Calculated properties

Rb₂PdCl₂FBr (space group #38)
functional: LDA
remark: doubtful: it includes the strain energy of another functional's geometry
Rb₂PdF₃Br–Rb₂PdCl₃Br mixing energy (Amm2 endmembers as reference): 9.069 meV atom⁻¹